* Fm-3m NiSi2 (111)/Pnma Ca2SiO4 (100) interface: r²SCAN+rVV10 with HSE06 band edges (remark: this method failed a lab check: a barrier's change between two metals on one substrate) electron barrier 1.85 eV, hole barrier 4.08 eV
* InAs/InAsP (37.5% P), pseudomorphic on InAs(001): HSE06+SOC electron barrier from the first layer into the second 0.167 eV, hole barrier from the first layer into the second 0.091 eV, calculated first layer's gap 0.300 eV, calculated second layer's gap 0.558 eV
* HfB2/InGaAs2 (001) interface: DFT (r2SCAN) interface energy 2.04 J/m²
* Sn(100) on KBr(110) (rock salt structure): r²SCAN+rVV10 with HSE06 band edges electron barrier 2.51 eV
* interstitial O at the Si0.5Ge0.5/Si(111) interface, at a coverage of 1.95 × 10¹⁴ atoms cm⁻²: DFT (r2SCAN) (remark: the alloy is an ordered stand-in) energy relative to the main interface site (as an interstitial, in the interior of Si) 0.29 eV, energy relative to the main interface site (as an interstitial, in the interface) 0.00 eV, energy relative to the main interface site (as an interstitial, in the interior of Si0.5Ge0.5) -0.02 eV
* monolayer ZrS2 on TaN(100): r²SCAN+rVV10 with HSE06 band edges (remark: this method failed a lab check: a barrier's change between two contacts, against spectra) electron barrier 0.362 eV, hole barrier 1.624 eV
* NaTa0.25Sb0.75O3/AgNbO3, pseudomorphic on NaTa0.25Sb0.75O3(001): a dielectric-dependent hybrid+SOC hole barrier from the first layer into the second -1.798 eV, calculated first layer's gap 4.698 eV, calculated second layer's gap 2.009 eV
* ML WS2 with a Fm-3m HfO2 (111) overlayer: r²SCAN+rVV10 (remark: this method missed its lab check) static permittivity of the film's bulk crystal along the normal 31.9, electronic permittivity of the film's bulk crystal along the normal 4.93
* R-3m Bi4Se3 (0001)/P21/c TaON (100) interface: r²SCAN+rVV10 with HSE06 band edges (remark: this method failed a lab check: a barrier's change between two metals on one substrate) electron barrier 0.37 eV, hole barrier 2.70 eV
* ScPd/AlGaAs2 (001) interface: r²SCAN with HSE06 band edges (remark: this method failed its lab check) electron barrier 0.66 eV, hole barrier 1.07 eV
* MoSe2/HfNBr bilayer: r²SCAN+rVV10 binding energy 15.31 meV/Å², spacing 3.566 Å, interface dipole 0.077 eV
* N in place of Ge or Si at the interface of Si0.5Ge0.5 on Si(110), 1.19×10¹⁴ per cm²: DFT (r2SCAN) (remark: another sort of site lies lower; the alloy is an ordered stand-in) segregation energy (from the interior of Si) -0.10 eV, segregation energy (from the interior of Si0.5Ge0.5) -0.02 eV, partition energy (inside Si0.5Ge0.5 less inside Si) -0.08 eV, shift of the band offsets (Si0.5Ge0.5 less Si) -0.01 eV